{"compound": "barium strontium zirconium oxide (BaSrZr2O6)", "space_group": "Pmm2", "method": "PBEsol", "electron band mass [m0]": 0.50}
{"compound": "Ti3VO8", "space_group": "P2/m", "method": "PBE", "V/N [Å^3/atom]": 11}